[PBE+D3(BJ)] SnCP2H5I3 (space group Amm2) (remark: doubtful: it includes the strain energy of another functional's geometry): ΔE_f = -0.03 eV atom⁻¹
[rev-vdW-DF2] V2OTeI2 (space group Pmm2): ΔE_f = -1.01 eV atom⁻¹
[revTPSS] MoNbSi2 (space group R-3m) (remark: doubtful: it includes the strain energy of another functional's geometry): ΔE_f = -0.03 eV atom⁻¹
[PET-OMat-S (machine-learned potential)] Ge5Si2C3 (space group R3m): ΔE_f = 0.47 eV atom⁻¹
[PBEsol] Ni2OS (space group R-3m) (remark: doubtful: it includes the strain energy of another functional's geometry): ΔE_f = -0.39 eV atom⁻¹
[SevenNet-l3i5 (machine-learned potential)] Sr5In4Al (space group P4/mmm): ΔE_f = -0.35 eV atom⁻¹
[PET-OMAD-S (machine-learned potential)] Ga3PBiSb (space group P3m1): ΔE_f = -0.07 eV atom⁻¹
[PBE] Hf3ZrN4 (space group Pm-3m): ΔE_f = -1.70 eV atom⁻¹
[MACE-MPA-0+D3(BJ) (machine-learned potential)] PbAs2Nb2O9 (space group I4/mmm): ΔE_f = -1.92 eV atom⁻¹
[r2SCAN+rVV10] GeVCSn (space group P3m1) (remark: not the ground state; doubtful: it includes the strain energy of another functional's geometry): ΔE_f = 0.64 eV atom⁻¹
[r2SCAN] Sr3GeSe (space group P3m1): ΔE_f = -1.04 eV atom⁻¹
[PBE+D3(BJ)] ordered W0.5Mo0.5Se1.75Te0.25 (space group P3m1): ΔE_f = -0.55 eV atom⁻¹
[PBE+D3] ordered Ge0.25Si0.75O2 (space group P312), P312 order with 50% unlike pairs (remark: doubtful: it includes the strain energy of another functional's geometry): ΔE_f = -2.53 eV atom⁻¹
[PBE] AuSbSn2O6 (space group Pmm2): ΔE_f = -1.01 eV atom⁻¹
[SevenNet-l3i5 (machine-learned potential)] ordered Hf0.4Zr0.4Ti0.2S2 (space group R-3m): ΔE_f = -1.26 eV atom⁻¹
[r2SCAN] InGaSe3 (space group P6_3/mmc): ΔE_f = -0.51 eV atom⁻¹
[WC] CrNi2B3 (space group Amm2) (remark: doubtful: it includes the strain energy of another functional's geometry): ΔE_f = -0.37 eV atom⁻¹
[MACE-MPA-0 (machine-learned potential)] Ba3CaN2O (space group P4/mmm): ΔE_f = -1.00 eV atom⁻¹
[PBE] ordered SrZr0.5Ti0.5O3 (space group P4/mmm) (remark: doubtful: it includes the strain energy of another functional's geometry): ΔE_f = -3.18 eV atom⁻¹
[SevenNet-0 (machine-learned potential)] Co2FeCd (space group Fm-3m): ΔE_f = 0.21 eV atom⁻¹
[rSCAN] ordered Sn0.25Ge0.375Si0.375 (space group Cm) (remark: doubtful: it includes the strain energy of another functional's geometry): ΔE_f = 0.11 eV atom⁻¹
[PBEsol] YInN2 (space group P2_1/m): ΔE_f = -0.87 eV atom⁻¹
[PBE+U] GdPdSn (space group Pnma): ΔE_f = -0.89 eV atom⁻¹
[revPBE] NaCuSe (space group P4/nmm): ΔE_f = -0.62 eV atom⁻¹
[PBE] Cs2Zn3N2Te (space group P6/mmm): ΔE_f = -0.17 eV atom⁻¹
[r2SCAN] ordered Si0.5Sn0.5 (space group Pm-3m) (remark: doubtful: it includes the strain energy of another functional's geometry): ΔE_f = 0.67 eV atom⁻¹
[r2SCAN] GeSc2Se2Te2, nanosheet (remark: doubtful: it includes the strain energy of another functional's geometry): ΔE_f = -1.20 eV atom⁻¹
[PBEsol] Cs2AgInI6 (space group P4/mmm): ΔE_f = -1.03 eV atom⁻¹
[rSCAN] TiMoSe3Te (space group P3m1) (remark: doubtful: it includes the strain energy of another functional's geometry): ΔE_f = -0.81 eV atom⁻¹
[rev-vdW-DF2] AlB3N3Sb (space group Imm2): ΔE_f = -0.44 eV atom⁻¹
[MACE-MPA-0 (machine-learned potential)] Cd2SnGeO6 (space group R3): ΔE_f = -1.58 eV atom⁻¹
[PET-OMAD-S (machine-learned potential)] ordered GaP0.75As0.25 (space group R3m): ΔE_f = -0.37 eV atom⁻¹